According to r2SCAN+D3(BJ), Cd₃S₂Se (010) in Fdd2, #43 (18.8 Å slab) has a computed band gap Eg of 1.64 eV.